{"compound": "chalcopyrite CuAlS2", "system": "+3% strain along the [001] axis, no transverse cell relaxation", "method": "PET-MAD-S 1.6 (machine-learned potential)", "ΔE vs. the undeformed cell [meV atom⁻¹]": 5.535, "uniaxial stress σ (positive in tension) [GPa]": 3.176}
{"compound": "BeZnO2", "space_group": "I-42d, tetragonal", "system": "(100) plane strained biaxially by +1%", "method": "PBEsol", "ΔE vs. the undeformed cell [meV atom⁻¹]": 0.970, "average in-plane stress (σxx + σyy)/2 (tensile > 0) [GPa]": 2.148}
{"compound": "Rb3RhH6", "space_group": "Fm-3m, cubic", "system": "uniaxial strain ε = -1.6% along [110]", "method": "PBEsol", "ΔE vs. the undeformed cell [meV atom⁻¹]": 0.457, "uniaxial stress σ (positive in tension) [GPa]": -0.578}
{"compound": "Pb2CdS3", "space_group": "Immm, orthorhombic", "system": "(001) plane strained biaxially by +3%", "method": "PET-MAD-S 1.6 (machine-learned potential)", "ΔE vs. the undeformed cell [meV atom⁻¹]": 13.50, "average in-plane stress (σxx + σyy)/2 (tensile > 0) [GPa]": 2.840}